Computed values

polar orthorhombic (Pca21) ZrO2 with Ga on 6.25% of the cation sites and Ta on 6.25% of the cation sites, stress-free, one quasi-random Zr28Ga2Ta2O64 cell, uniform polarization reversal with the polar and spacer layers swapping roles by r2SCAN+rVV10 (remark: not checked against measurements) → energy difference between the reversed and initial states at fixed dopant positions 8.7 meV per formula unit, Ps along c (ΔP/2) 48.2 μC/cm²
aqueous equilibrium [Ni(C4H5O6)(H2O)4]⁺ + H2O ⇌ [Ni(C4H4O6)(H2O)5] + H⁺, ligand, in any protonation state: L-tartrate by PBE0-D3(BJ)/SMD//B3LYP-D4 with no outer waters and a literature proton hydration energy (remark: the same calculation in ωB97M-V/SMD missed its lab check; the method's mean absolute error on like measurements is 4.1 log units) → acid dissociation constant (pKa) at 25 °C 3.6
alpha-magnesium by DFT (PBEsol) (remark: not checked against measurements) → electron-phonon mass enhancement parameter λ 0.244, transport electron-phonon coupling constant λtr along a 0.204, transport electron-phonon coupling constant λtr along c 0.200, ω_log 20.5 meV [lab value: electron–phonon coupling constant 0.29 (hcp, tunnelling, proximity tunnel effect)]
monoclinic ZrO2(-111), hydroxylated (4.5 bridging OH per nm²), reaction MoCl5 → MoCl4* + Cl* at a full inhibitor layer of bis(dimethylamino)dimethylsilane (bound by SiMe2(NMe2)2 + H* → SiC4H12N* + C2H7N; 2.3 per nm²), less one molecule per cell,, surface cell area 1.33 nm², p = 10 Pa by transition-state theory on rev-vdW-DF2//r2SCAN+rVV10 (remark: not checked against measurements; from a constrained structure, not a true saddle; in the adsorbed product the ligand only bridges to the surface; other bonds change too; with estimated vibrations) → log10 kr (reverse reaction, kr in s⁻¹) at 400 °C 8.4
amorphous Si3N4 with 4.3 NH2 and 4.3 NH per nm², MoCl5 adsorbed on a full inhibitor layer of butylamine (bound by BuNH2 → C4H11N*; 1.7 per nm²), 1.16 nm² cell by rev-vdW-DF2//r2SCAN+rVV10 (remark: not checked against measurements; one patch of a glass that a learned potential made; the slab has a lower form) → molecular ΔE_ads (negative for binding) -1.98 eV
Hf0.5Zr0.5O2 with the monoclinic P21/c structure, La acceptors on 18.8% of the cation sublattice, O-site vacancies (4.69%) providing charge compensation, zero pressure, one Hf13Zr13La6O61 SQS by r2SCAN+rVV10 (remark: not checked against measurements) → Hill average of the bulk modulus, KH 133 GPa, polycrystalline shear modulus in the Hill approximation 68 GPa
Cl-covered Ag(100) at a coverage of 3.0 Cl atoms/nm², starting from the clean surface, removal of one surface atom as Ag(g), surface unit cell of 1.33 nm² by RPBE//r2SCAN+rVV10 (remark: not checked against measurements; an upper bound) → energy cost of removal at the easiest site found, with any ligands abstracted from the surface 2.07 eV
rhombohedral barium titanate, Cl_{O} center by r2SCAN with HSE06 band edges (remark: a further charge may be stable; this method missed its lab check) → only stable charge state q 1 e
reaction Ni(CH2CCH2)(Cp)* → Ni(Cp)* + CH2CCH2* on Si-terminated NiSi2(111) by rev-vdW-DF2 (remark: this method puts whole depositions too far uphill) → reaction energy at infinite separation of the adsorbed species -0.63 eV
gas-phase dissociative ionization e⁻ + Pt(CO)2(NCMe) → Pt(CO)(NCMe)⁺ + CO + 2 e⁻, NCMe: acetonitrile by r2SCAN-D4//ωB97X-D3(BJ) (remark: not checked against measurements) → 0 K thermochemical threshold energy 8.94 eV
Ga-Zn-O in the amorphous phase (Ga:Zn at. ratio 1:5), Zn atom (with a share of the trapped electrons; neighbours O at 1.95, 2.08 and 2.09 Å; nearest metal Zn at 2.49 Å; 1.3 Å from the defect) at an O vacancy (charge 0; the missing O was bonded to 1 Ga and 3 Zn; nearest metals Zn at 1.3 Å, Zn at 1.6 Å, Zn at 1.8 Å, Ga at 2.3 Å and Zn at 3.3 Å) by r2SCAN meta-GGA (remark: not checked against measurements; a learned potential made the glass; with the core hole its sign may differ) → Zn 1s binding energy shift in the initial-state approximation, relative to the Zn mean in the pristine film 0.94 eV, initial-state ΔBE(Zn 1s) vs. the same atom without the defect 0.91 eV
bare Mo(110) versus 4H-SiC(0001), with one H on each top Si atom, initial uptake of MoO2Cl2 after the inhibitor (dimethylamino)trimethylsilane (100 Pa; a layer with a one-molecule gap in each cell wherever it stays), partial pressure of the precursor: 10 Pa by transition-state theory on r2SCAN+rVV10 (no better than guessing on published processes) (remark: this method missed its lab check on sticking probabilities; first steps on ideal surfaces, not a film's selectivity; this approach missed its lab check on selectivity; uptake on Mo(110) may be too high) → log10 of the uptake rate on Mo(110) over that on H-terminated SiC (250 °C) 13.3
amorphous In-Ga-Zn oxide (In:Ga:Zn = 1:2:1), O atom (neighbours Ga at 1.83 Å (which has 4 O), Zn at 1.95 Å (4 O), In at 2.21 Å (6 O), Zn at 2.26 Å (4 O); 2.95 Å from the defect) at an O vacancy (charge 0; the missing O was bonded to 1 In, 1 Ga and 1 Zn; nearest metals Ga at 1.6 Å, Zn at 1.8 Å, In at 2.0 Å, Zn at 3.4 Å and Ga at 3.5 Å) by r2SCAN ΔSCF (remark: not checked against measurements; a learned potential made the glass) → core-electron binding energy shift ΔCEBE of O 1s from the O mean in the defect-free film -0.03 eV
the Σ37 (743)[-111] symmetric tilt grain boundary in bcc Nb by RPBE (remark: not checked against measurements; may depend on the cell's size) → work of separation of the interface 3.65 J/m²
Si2N2O (space group Cmc21), Cu on Si's site, charge 0, spin 3/2, about C1 symmetry, nucleus: Cu with 1 O at 1.81 Å and 3 N at 1.87 to 1.89 Å, part of the defect and with the most spin by PBEsol on HSE06 geometries (remark: transition-metal guests' couplings missed their lab check; much of the isotropic part may be the PAW potential's error; the orbital term is left out, and may be large) → ⁶³Cu isotropic hyperfine constant -113 MHz
InGaZnO4 in the amorphous state, O atom (bonded to 1 In and 3 Zn; 2.68 Å from the defect) at an O vacancy (charge 0; the missing O was bonded to 1 In and 3 Zn; nearest metals Zn at 1.6 Å, In at 1.7 Å, Zn at 1.8 Å, Zn at 2.8 Å and Zn at 3.3 Å) by r2SCAN meta-GGA (remark: not checked against measurements; a learned potential made the glass; includes a lasting rearrangement of the glass; with the core hole its sign may differ) → O 1s binding energy shift in the initial-state approximation, relative to the O mean in the pristine film -0.04 eV, initial-state ΔBE(O 1s) vs. the same atom without the defect 0.21 eV
rock salt ZnO with Mg on 75% of the cation sites, stress-free, one quasi-random Mg36Zn12O48 cell by DFT (PBEsol) (remark: the same calculation in r2SCAN+rVV10 missed its lab check) → energy relative to the wurtzite phase -118.0 meV per formula unit
gaseous SnCl3(OSiMe3), name: trichloro(trimethylsiloxo)tin by binary-encounter-Bethe (BEB) theory on Hartree-Fock orbitals with an ωB97M-V threshold (remark: not checked against measurements) → peak value of the total electron ionisation cross-section Q_ion 24.1 Å², peak position of the electron-impact ionization cross section 74 eV
surface-hydroxylated (0001) α-Al2O3 (areal density of bridging OH = 15.3 nm⁻²), C atom (bonded to 3 H and Al; one of 2 alike) of intact adsorbed AlMe2F, coverage 0.73 × 10¹⁴ cm⁻² by PBEsol ΔSCF on r2SCAN+rVV10 geometries (remark: not checked against measurements) → core-level C 1s binding-energy shift (relative to C bonded to 3 H and Al in gaseous AlMe2F) -2.29 eV
reactant complex of the gas-phase reaction Hf(CH3O)(MeCp)2(CH3) + C6H5OH → Hf(OC6H5)(CH3O)(MeCp)2 + CH4, singlet; second reactant: a molecular model of a phenolic hydroxyl; surface modeled: an oxidised carbon mask, or a resist by PW6B95-D3(BJ)//ωB97X-D3(BJ) (remark: not checked against measurements) → enthalpy at 298 K with respect to the infinitely separated reactants -38.0 kJ mol⁻¹
BPSG with an atomic ratio B:P:Si = 3:2:14 (modeled as Si28B6P4O75), one NO molecule by transition-state theory on PBE0-D3(BJ) on r2SCAN+rVV10 geometries (remark: not checked against measurements; the glass is a bond-switching model; the search can miss sites where the gas takes an electron or reacts; uncertain by an order of magnitude or more; a real film may be far more permeable) → log10 of the permeation coefficient in mol/(m·s·Pa) (low-pressure limit, 25 °C, median of 5 cells) -27.5, log10 of the permeation coefficient in mol/(m·s·Pa) (low-pressure limit, 200 °C, median of 5 cells) -22.9, log10 of the permeation coefficient in mol/(m·s·Pa) (low-pressure limit, 400 °C, median of 5 cells) -20.5, log10 of the permeation coefficient in mol/(m·s·Pa) (low-pressure limit, 900 °C, median of 5 cells) -17.9
H-covered Si(001)-2×1, reaction GeH2(g) + H* → GeH3* (insertion in a surface bond) at a surface Ge atom next to Si, surface cell area 2.36 nm² by ωB97M-V//r2SCAN+rVV10 (remark: not checked against measurements) → transition-state energy relative to the adsorbed state 0.41 eV, ΔETS with reactants at infinite separation as reference -0.47 eV, ΔE‡_rev 1.67 eV
NbSi2 (space group P6222), N on Si's site by r2SCAN + defect scattering theory (remark: not checked against measurements) → Tr(Δρ0)/(3c) (c → 0) 36.0 μΩ cm per at.%, a-axis residual resistivity per atomic percent in the dilute limit 40.2 μΩ cm per at.%, specific residual resistivity along the c axis (dilute limit) 27.5 μΩ cm per at.%
Y3Ni7B2 (space group P63/mmc), r2SCAN structure by r2SCAN + Boltzmann transport with a constant relaxation time (remark: this method missed its lab check on Hall coefficients for a constant mean free path) → ordinary Hall coefficient R0 at 295 K in a weak field parallel to a (negative for electron-like carriers) -4.11 ×10⁻¹⁰ m³/C, RH (ordinary, B → 0, B ∥ c, T = 295 K, negative if electron-like) -2.90 ×10⁻¹⁰ m³/C, direction-averaged initial slope dρ_H/dB of the ordinary Hall resistivity at 295 K (negative if electron-like) -3.70 ×10⁻¹⁰ m³/C